SrGaSn in P63/mmc, r2SCAN lattice parameters and atomic positions by DFT (r2SCAN) -> ρλ along the a axis at constant λ 93.1 ×10⁻¹⁶ Ω m², ρλ along the c axis at constant λ 44.8 ×10⁻¹⁶ Ω m², resistivity scaling figure of merit ρλ (constant-λ approximation, from orientation-averaged σ) 68.5 ×10⁻¹⁶ Ω m²
hexagonal ReB2 in P63/mmc by RPBE (remark: not checked against measurements) -> ρλ along the a axis at constant λ 17.7 ×10⁻¹⁶ Ω m², ρλ along the c axis at constant λ 6.36 ×10⁻¹⁶ Ω m², ρλ averaged over directions at constant λ 11.1 ×10⁻¹⁶ Ω m²
SrAg2Ge2 in I4/mmm by RPBE (remark: not checked against measurements) -> ρλ along the a axis at constant λ 20.1 ×10⁻¹⁶ Ω m², ρλ along the c axis at constant λ 11.1 ×10⁻¹⁶ Ω m², ρλ averaged over directions at constant λ 15.8 ×10⁻¹⁶ Ω m²
LaNi2B2C in I4/mmm, r2SCAN lattice parameters and atomic positions by DFT-PBEsol -> ρλ along the a axis at constant λ 10.1 ×10⁻¹⁶ Ω m², ρλ along the c axis at constant λ 19.1 ×10⁻¹⁶ Ω m², resistivity scaling figure of merit ρλ (constant-λ approximation, from orientation-averaged σ) 12.0 ×10⁻¹⁶ Ω m²
CaPtSi in P213, r2SCAN lattice parameters and atomic positions by hybrid DFT (HSE06) -> ρλ at constant λ 37.7 ×10⁻¹⁶ Ω m²
NiSbSe in P213, r2SCAN lattice parameters and atomic positions by LAK -> ρλ at constant λ 23.7 ×10⁻¹⁶ Ω m²
LaAu in Cmcm, r2SCAN-optimized geometry with lattice parameters a < c < b by DFT-PBEsol -> ρλ along the a axis at constant λ 15.3 ×10⁻¹⁶ Ω m², product of bulk resistivity and electron mean free path for current along b, with constant mean free path 16.3 ×10⁻¹⁶ Ω m², ρλ along the c axis at constant λ 17.2 ×10⁻¹⁶ Ω m², resistivity scaling figure of merit ρλ (constant-λ approximation, from orientation-averaged σ) 16.2 ×10⁻¹⁶ Ω m²
Ti5CuSb3 in P63/mcm, r2SCAN lattice parameters and atomic positions by DFT-PBEsol -> ρλ along the a axis at constant λ 35.1 ×10⁻¹⁶ Ω m², ρλ along the c axis at constant λ 12.8 ×10⁻¹⁶ Ω m², resistivity scaling figure of merit ρλ (constant-λ approximation, from orientation-averaged σ) 22.2 ×10⁻¹⁶ Ω m²
CrB4 in Pnnm, r2SCAN structure, axes c < a < b by hybrid DFT (HSE06) -> ρλ along the a axis at constant λ 51.2 ×10⁻¹⁶ Ω m², product of bulk resistivity and electron mean free path for current along b, with constant mean free path 58.9 ×10⁻¹⁶ Ω m², ρλ along the c axis at constant λ 227 ×10⁻¹⁶ Ω m², resistivity scaling figure of merit ρλ (constant-λ approximation, from orientation-averaged σ) 73.3 ×10⁻¹⁶ Ω m²
monoclinic Nb6C5, r²SCAN meta-GGA geometry, axes labelled b, a, c from longest to shortest by DFT-PBEsol -> resistivity scaling figure of merit ρλ (constant-λ approximation, from orientation-averaged σ) 16.2 ×10⁻¹⁶ Ω m²
MnP-type ZrTe, r2SCAN-relaxed structure, b < c < a by LAK -> ρλ along the a axis at constant λ 40.8 ×10⁻¹⁶ Ω m², product of bulk resistivity and electron mean free path for current along b, with constant mean free path 34.3 ×10⁻¹⁶ Ω m², ρλ along the c axis at constant λ 60.7 ×10⁻¹⁶ Ω m², resistivity scaling figure of merit ρλ (constant-λ approximation, from orientation-averaged σ) 42.7 ×10⁻¹⁶ Ω m²
Sc3RuC4 in Immm, crystal structure from r²SCAN, cell edges a, b, c in order of increasing length by r2SCAN with spin–orbit coupling (remark: the lattice has imaginary phonons at 295 K in one or more functionals) -> ρλ along the a axis at constant λ 23.7 ×10⁻¹⁶ Ω m², product of bulk resistivity and electron mean free path for current along b, with constant mean free path 15.6 ×10⁻¹⁶ Ω m², ρλ along the c axis at constant λ 72.1 ×10⁻¹⁶ Ω m², resistivity scaling figure of merit ρλ (constant-λ approximation, from orientation-averaged σ) 24.9 ×10⁻¹⁶ Ω m²
La10Si8O3 in P6/mmm, r2SCAN structure by LAK -> ρλ along the a axis at constant λ 40.0 ×10⁻¹⁶ Ω m², ρλ along the c axis at constant λ 33.1 ×10⁻¹⁶ Ω m², resistivity scaling figure of merit ρλ (constant-λ approximation, from orientation-averaged σ) 37.4 ×10⁻¹⁶ Ω m²
KB6 in Pm-3m, r2SCAN lattice parameters and atomic positions by DFT-PBEsol -> ρλ at constant λ 17.1 ×10⁻¹⁶ Ω m²
Zr5CdPb3 in P63/mcm, r2SCAN structure by LAK -> ρλ along the a axis at constant λ 46.8 ×10⁻¹⁶ Ω m², ρλ along the c axis at constant λ 11.7 ×10⁻¹⁶ Ω m², resistivity scaling figure of merit ρλ (constant-λ approximation, from orientation-averaged σ) 23.4 ×10⁻¹⁶ Ω m²
LiSnS2 in R-3m, r2SCAN structure by DFT-PBEsol (remark: the lattice has imaginary phonons at 295 K in one or more functionals) -> ρλ along the a axis at constant λ 18.6 ×10⁻¹⁶ Ω m², ρλ along the c axis at constant λ 22.9 ×10⁻¹⁶ Ω m², resistivity scaling figure of merit ρλ (constant-λ approximation, from orientation-averaged σ) 19.8 ×10⁻¹⁶ Ω m²
Re3B in Cmcm, r2SCAN-optimized geometry with lattice parameters a < c < b by r2SCAN with spin–orbit coupling -> ρλ along the a axis at constant λ 7.62 ×10⁻¹⁶ Ω m², product of bulk resistivity and electron mean free path for current along b, with constant mean free path 19.2 ×10⁻¹⁶ Ω m², ρλ along the c axis at constant λ 9.33 ×10⁻¹⁶ Ω m², resistivity scaling figure of merit ρλ (constant-λ approximation, from orientation-averaged σ) 10.3 ×10⁻¹⁶ Ω m²
CaPd2Ge2 in I4/mmm, r2SCAN structure by DFT-PBEsol -> ρλ along the a axis at constant λ 10.9 ×10⁻¹⁶ Ω m², ρλ along the c axis at constant λ 11.6 ×10⁻¹⁶ Ω m², resistivity scaling figure of merit ρλ (constant-λ approximation, from orientation-averaged σ) 11.1 ×10⁻¹⁶ Ω m²
pyrite-type PtSb2 in Pa-3, r2SCAN structure by DFT-PBEsol (remark: it has a gap, or nearly one, in some functional, so may be no metal) -> ρλ at constant λ 141 ×10⁻¹⁶ Ω m²
Ru2P in Pnma, geometry optimized at the r²SCAN level, axis convention b < a < c by LAK -> ρλ along the a axis at constant λ 18.6 ×10⁻¹⁶ Ω m², product of bulk resistivity and electron mean free path for current along b, with constant mean free path 27.5 ×10⁻¹⁶ Ω m², ρλ along the c axis at constant λ 23.0 ×10⁻¹⁶ Ω m², resistivity scaling figure of merit ρλ (constant-λ approximation, from orientation-averaged σ) 22.5 ×10⁻¹⁶ Ω m²
La3Pd4Ge4 in Immm, crystal structure from r²SCAN, cell edges a, b, c in order of increasing length by DFT-PBEsol -> ρλ along the a axis at constant λ 12.0 ×10⁻¹⁶ Ω m², product of bulk resistivity and electron mean free path for current along b, with constant mean free path 18.1 ×10⁻¹⁶ Ω m², ρλ along the c axis at constant λ 25.9 ×10⁻¹⁶ Ω m², resistivity scaling figure of merit ρλ (constant-λ approximation, from orientation-averaged σ) 16.9 ×10⁻¹⁶ Ω m²
Ca3Hg2 in P4/mbm, r2SCAN lattice parameters and atomic positions by r2SCAN with spin–orbit coupling -> ρλ along the a axis at constant λ 23.4 ×10⁻¹⁶ Ω m², ρλ along the c axis at constant λ 18.3 ×10⁻¹⁶ Ω m², resistivity scaling figure of merit ρλ (constant-λ approximation, from orientation-averaged σ) 21.4 ×10⁻¹⁶ Ω m²
MgIr2 in P63/mmc, r2SCAN lattice parameters and atomic positions by r2SCAN with spin–orbit coupling -> ρλ along the a axis at constant λ 15.4 ×10⁻¹⁶ Ω m², ρλ along the c axis at constant λ 11.4 ×10⁻¹⁶ Ω m², resistivity scaling figure of merit ρλ (constant-λ approximation, from orientation-averaged σ) 13.8 ×10⁻¹⁶ Ω m²
Mg3Co2Ga7 in C2/c, r2SCAN-optimized geometry with lattice parameters a < c < b by DFT-PBEsol -> resistivity scaling figure of merit ρλ (constant-λ approximation, from orientation-averaged σ) 20.3 ×10⁻¹⁶ Ω m²
ZrGa2 in Cmmm, r2SCAN-optimized geometry with lattice parameters a < c < b by hybrid DFT (HSE06) -> ρλ along the a axis at constant λ 14.4 ×10⁻¹⁶ Ω m², product of bulk resistivity and electron mean free path for current along b, with constant mean free path 17.7 ×10⁻¹⁶ Ω m², ρλ along the c axis at constant λ 26.6 ×10⁻¹⁶ Ω m², resistivity scaling figure of merit ρλ (constant-λ approximation, from orientation-averaged σ) 18.4 ×10⁻¹⁶ Ω m²
L12 LaSn3 in Pm-3m, r2SCAN structure by DFT (r2SCAN) -> ρλ at constant λ 9.54 ×10⁻¹⁶ Ω m²
YAu2Si2 in I4/mmm, r2SCAN lattice parameters and atomic positions by DFT (r2SCAN) -> ρλ along the a axis at constant λ 18.2 ×10⁻¹⁶ Ω m², ρλ along the c axis at constant λ 15.5 ×10⁻¹⁶ Ω m², resistivity scaling figure of merit ρλ (constant-λ approximation, from orientation-averaged σ) 17.2 ×10⁻¹⁶ Ω m²
MgNiGe in Pnma, geometry optimized at the r²SCAN level, axis convention b < a < c by DFT-PBEsol -> ρλ along the a axis at constant λ 20.5 ×10⁻¹⁶ Ω m², product of bulk resistivity and electron mean free path for current along b, with constant mean free path 10.0 ×10⁻¹⁶ Ω m², ρλ along the c axis at constant λ 15.3 ×10⁻¹⁶ Ω m², resistivity scaling figure of merit ρλ (constant-λ approximation, from orientation-averaged σ) 14.0 ×10⁻¹⁶ Ω m²
BaRh2P2 in I4/mmm, r2SCAN lattice parameters and atomic positions by r2SCAN with spin–orbit coupling -> ρλ along the a axis at constant λ 12.2 ×10⁻¹⁶ Ω m², ρλ along the c axis at constant λ 19.0 ×10⁻¹⁶ Ω m², resistivity scaling figure of merit ρλ (constant-λ approximation, from orientation-averaged σ) 13.8 ×10⁻¹⁶ Ω m²
SrCu4As2 in R-3m, r2SCAN lattice parameters and atomic positions by hybrid DFT (HSE06) -> ρλ along the a axis at constant λ 43.5 ×10⁻¹⁶ Ω m², ρλ along the c axis at constant λ 52.7 ×10⁻¹⁶ Ω m², resistivity scaling figure of merit ρλ (constant-λ approximation, from orientation-averaged σ) 46.2 ×10⁻¹⁶ Ω m²
Zr6CuBi2 in P-62m, r2SCAN structure by DFT-PBEsol -> ρλ along the a axis at constant λ 42.6 ×10⁻¹⁶ Ω m², ρλ along the c axis at constant λ 8.98 ×10⁻¹⁶ Ω m², resistivity scaling figure of merit ρλ (constant-λ approximation, from orientation-averaged σ) 19.0 ×10⁻¹⁶ Ω m²
LaRhIn5 in P4/mmm, r2SCAN lattice parameters and atomic positions by hybrid DFT (HSE06) -> ρλ along the a axis at constant λ 17.0 ×10⁻¹⁶ Ω m², ρλ along the c axis at constant λ 25.9 ×10⁻¹⁶ Ω m², resistivity scaling figure of merit ρλ (constant-λ approximation, from orientation-averaged σ) 19.2 ×10⁻¹⁶ Ω m²